{"compound": "wurtzite AlN", "space_group": "P63mc", "system": "Li on Al's site next to Ti on Al's site, charge -1, atom: Li with 4 N at 1.99 to 2.12 Å, part of the defect", "method": "PBEsol ΔSCF on r²SCAN geometries", "remark": "such values missed their lab check, which had only other elements", "Li 1s BE shift referenced to the lithium-on-aluminum defect with charge -2 [eV]": 0.62}
{"compound": "β-Ga₂O₃", "space_group": "C2/m", "system": "Cl replacing O neighboring Li replacing Ga, charge -1, on the Ga site with 4 O at 1.84 to 1.87 Å and the O site with 3 Ga at 1.84 to 1.94 Å, atom: Li with 3 O at 1.81 to 1.85 Å and 1 Cl at 2.28 Å, part of the defect", "method": "HSE06 ΔSCF on r²SCAN geometries", "remark": "such values missed their lab check, which had only other elements", "Li 1s BE shift referenced to the lithium-on-gallium defect with charge -2 [eV]": -0.17}
{"compound": "MgO", "system": "Li replacing Mg neighboring Sc replacing Mg, charge 0, atom: Li with 6 O at 2.09 to 2.24 Å, part of the defect", "method": "r²SCAN ΔSCF", "remark": "such values missed their lab check, which had only other elements", "Li 1s BE shift referenced to the lithium-on-magnesium defect with charge -1 [eV]": 0.45, "Li 1s initial-state CLS vs. Li_Mg (q = -1) [eV]": 0.47, "final-state component of the Li 1s CLS (vs. Li_Mg with q = -1) [eV]": -0.02}